Simulation summary

[PET-OMat-S (machine-learned potential)] BaYAu2 (P4/mmm): compression modulus = 49 GPa
[GGA-PBEsol] hexagonal Ti₄AuAsC₂ (P6̄m2, hexagonal): compression modulus = 177 GPa